Simulation summary

Compound	Space group	Theory	Magnetic moment per atom [μB per atom]
ordered Hf0.5Ti0.5O2	P2_12_12	HSE06	0.00